Computed values

Calculations on N on O's site with added F near the interface of amorphous SiO2 on amorphous InGaZnO4 (model 2) (1.5 Å into the amorphous InGaZnO4 from interface 1) with r²SCAN (remark: one site in one model; the defect moves or rebonds away from this site; an unsure charge correction; its depth differs with its charge; not checked against measurements) yield a fluorine binding energy (positive when bound, relative to the free atom) for a charge-conserving reaction at q = +3 of 4.65 eV.
Calculations on a Si dangling bond (backed by three O) with added F near the interface of SiO2 on Si(001) under 1.5% biaxial tension (3.6 Å into the amorphous SiO2 from interface 2) with HISS (remark: one site in one model; the site was built around H, so may be tight; a lower structure may be missing; not checked against measurements) yield a fluorine binding energy (positive when bound, relative to the free atom) for a charge-conserving reaction at q = 0 of 7.08 eV, a binding energy relative to an isolated F atom with the Fermi level at the Si valence band maximum (positive = bound) of 6.91 eV, a fluorine binding energy referenced to the free atom for a Fermi level in the middle of the silicon band gap (positive when bound) of 7.08 eV and a F binding energy with respect to the isolated atom, Fermi energy at the conduction-band edge of Si (positive if binding is favourable) of 7.08 eV.